DFT results

C<sub>8</sub>H<sub>11</sub>N<sub>3</sub>O<sub>3</sub>S in P-1 was studied in r2SCAN + SOC, where its r2SCAN-calculated gap including spin-orbit effects equals 3.76 eV.